Simulation summary

r²SCAN run on amorphous InGaZnO4 of low density (4.75 g/cm³), H atom (neighbours In at 1.88 Å (which has 4 O), In at 1.97 Å (4 O); nearest O at 2.73 and 2.85 Å) at an O vacancy holding one H (charge 0; as H on metal; the missing O was bonded to 3 In; nearest metals In at 2.3 Å, In at 2.3 Å, In at 3.0 Å, Zn at 3.2 Å and Ga at 3.2 Å) (remark: a learned potential made the glass; this form is never the stable one in HSE06) finished: site-projected s spin magnetisation (PAW sphere) = 0.016 electrons
HSE06 on r2SCAN geometries run on amorphous In-Ga-Zn oxide (In:Ga:Zn = 1:1:2), O atom (neighbours Zn at 2.02 Å (which has 4 O), Zn at 2.05 Å (4 O), Zn at 2.07 Å (5 O), In at 2.11 Å (5 O); 2.41 Å from the defect) at an O vacancy with one H 4.0 Å away (charge 0; as H on metal; the missing O was bonded to 2 In and 2 Zn; the metals nearest to the vacant site are Ga at 1.8 Å, In at 2.0 Å, Zn at 2.1 Å, Zn at 2.8 Å and Zn at 3.3 Å) (remark: a learned potential made the glass; this form is never the stable one in HSE06) finished: site-projected s spin magnetisation (PAW sphere) = 0.003 electrons, p-orbital spin population in the atom's PAW sphere = 0.046 electrons